{"formula": "Bi2PbSrLi2", "sg": "P-3m1", "xc": "hybrid DFT (HSE06)", "E_form [eV/atom]": -0.64}
{"formula": "PbB2ZrS5O", "sg": "P1", "xc": "DFT (r2SCAN)", "electron effective mass m* [mₑ]": 0.56}